Calculated properties

[TASK] ordered In0.5Al0.5Sb in Pmm2, #25: calculated minimum direct band gap = 1.386 eV
[DFT-LDA] InAsO4 (indium orthoarsenate) in I4_1/a, #88: calculated minimum direct band gap = 1.774 eV
[GGA-PBEsol] CaAl2O4 (calcium monoaluminate) in P2_1/m, #11, uniaxial strain ∥ [100]: +1.2%: calculated minimum direct band gap = 5.112 eV
[GGA-PBEsol] RaMgBiH in P3m1, #156: calculated minimum direct band gap = 1.644 eV
[HSE] Pb2Sn2Se2TeS in Cm, +1.6% uniaxial strain along [010], other dimensions held: calculated minimum direct band gap = 0.653 eV, strain energy = 1.843 meV per atom, uniaxial stress σ (positive in tension) = 1.231 GPa
[HSE] AlB3N4 in P-43m, #215, under 4 GPa pressure: calculated minimum direct band gap = 5.048 eV
[HSE] BeMg3Te3S in Cm, #8: calculated minimum direct band gap = 2.864 eV
[HSE] Rb2ZrClI3Br2 in Cm, +3% uniaxial strain along [001], other dimensions held: calculated minimum direct band gap = 3.031 eV
[HSE06+D3] HfZrS3Se in Pm, #6, uniaxial strain ∥ [001]: -1%: calculated minimum direct band gap = 1.727 eV, strain energy = 1.003 meV per atom, uniaxial stress σ (positive in tension) = -1.290 GPa
[HSE] ZnTe (zinc telluride) in P6_3mc, #186: calculated minimum direct band gap = 2.263 eV; vs expt.: ZnTe (cubic, F-43m): band gap = 2.26 eV (300 K)
[PBE0] ordered AlP0.4As0.6 in I-4m2, #119, +2% biaxial strain in (110), no Poisson relaxation: calculated minimum direct band gap = 2.928 eV
[r2SCAN+D4] In3GaSe3S in R3m, #160, sheared by +4.5% between the [1-100] and [0001] axes: calculated minimum direct band gap = 0.895 eV